DFT results

Q: What does PBEsol give for Pb4SnTe5 in C2/m?
A: The calculated smallest valence-to-conduction band gap at the same k-point is 0.438 eV.
In experiments on Pb0.8Sn0.2Te (alloy, Fm-3m), the band gap is 0.21 eV (300 K, p-type, near-surface region, from extrapolation of capacitance curve, electrolyte capacitance-voltage).